Crystal; Symmetry; Functional; Result
Mo4Se3S5; #8; HSE06@PBE; calculated electronic band gap 1.29 eV
NaV2O5; Cmcm; r²SCAN; largest local magnetic moment (spin contribution) 0.584 μ_B